DFT results

Task: estimate the optB88-vdW//rev-vdW-DF2 result for the reaction Co(tmeda)* + O* → Co(CH3N(CH3)CH2CHN(CH3)CH3)* + OH* on Co(0001) (tmeda: tetramethylethylenediamine) (remark: the same calculation in rev-vdW-DF2 missed its lab check).
Answer: E$_{a}$ relative to separately adsorbed reactants 1.87 eV